Calculated properties

DFT-PBEsol gives PdGaAl (F-43m, No. 216) a heat of formation of -0.54 eV atom⁻¹.